DFT results

* AlZr [Cmcm, orthorhombic], jump of one host Al atom into a neighboring Al vacancy, migration path of 2.64 Å, initial-to-final site vector (0, -0.14, 0.5) in crystal coordinates: r²SCAN (remark: not checked against measurements; not relaxed in its magnetic state) energy barrier 1.12 eV
* elemental silver (Ag) [Fm-3m, cubic], jump of one solute Re atom into a neighboring Ag vacancy, migration path of 2.9 Å, initial-to-final site vector (0, 0.5, 0.5) in crystal coordinates: r²SCAN (remark: not checked against measurements; sensitive to the k-points; not relaxed in its magnetic state) energy barrier 0.89 eV
* Au [Fm-3m], jump of one solute Si atom into a neighboring Au vacancy, 2.92 Å jump with fractional vector 0, 0.5, 0.5: r²SCAN (remark: not checked against measurements; another atom leaves its site on the way) energy barrier 0.08 eV
* Mo [Im-3m], jump of one solute Hf atom into a neighboring Mo vacancy, 2.73 Å jump with fractional vector 0.5, 0.5, 0.5: r²SCAN (remark: not checked against measurements) energy barrier 1.06 eV
* PtSi [Pnma], jump of one host Pt atom into a neighboring Pt vacancy, 2.87 Å jump with fractional vector -0.5, 0, 0.12: RPBE (remark: not checked against measurements; the crystal distorts easily, so it may depend on the cell) energy barrier 1.99 eV
* WAl5 [P6_322, hexagonal], jump of one host Al atom into a neighboring Al vacancy, Al initial site 2b, final site 2d, hop length 2.81 Å, Δr = (0.33, 0.67, 0) in direct coordinates: RPBE (remark: not checked against measurements) energy barrier 0.34 eV, energy barrier of the reverse jump 0.51 eV
* CaSi2 [R-3m], jump of one host Ca atom into a neighboring Ca vacancy, 3.87 Å jump with fractional vector 0, 1, 0: RPBE (remark: not checked against measurements) energy barrier 1.10 eV
* calcium monosilicide (CaSi) [Cmcm, orthorhombic], jump of one host Ca atom into a neighboring Ca vacancy, migration path of 3.55 Å, initial-to-final site vector (0, 0.28, -0.5) in crystal coordinates: RPBE (remark: not checked against measurements) energy barrier 1.11 eV
* Al3Ni [Pnma], jump of one host Al atom into a neighboring Al vacancy, 2.83 Å jump with fractional vector 0, -0.39, 0, from the 8d Al site to an equivalent one: RPBE (remark: not checked against measurements) energy barrier 0.83 eV
* iridium (Ir) [Fm-3m, cubic], jump of one solute Al atom into a neighboring Ir vacancy, migration path of 2.72 Å, initial-to-final site vector (0, 0.5, 0.5) in crystal coordinates: PBEsol (remark: not checked against measurements) energy barrier 0.70 eV
* rhodium metal (Rh) [Fm-3m, cubic], jump of one solute Zr atom into a neighboring Rh vacancy, migration path of 2.69 Å, initial-to-final site vector (0, 0.5, 0.5) in crystal coordinates: r²SCAN (remark: not checked against measurements) energy barrier 0.87 eV
* Al3Pt2 [P-3m1, trigonal], jump of one host Pt atom into a neighboring Pt vacancy, migration path of 4.21 Å, initial-to-final site vector (1, 1, 0) in crystal coordinates: r²SCAN (remark: not checked against measurements; the jump passes through an intermediate minimum) energy barrier 3.01 eV